- a-InGaZnO4 (cooling rate 270 K/ps), Zn atom (neighbours O at 1.93, 1.97, 1.98 and 2.04 Å; nearest metal Ga at 2.88 Å), defect-free, melt-quenched sample 5: HSE06 ΔSCF on r²SCAN geometries (remark: not checked against measurements; a learned potential made the glass) Zn 2p core-level binding energy shift relative to the Zn average in the defect-free film 0.57 eV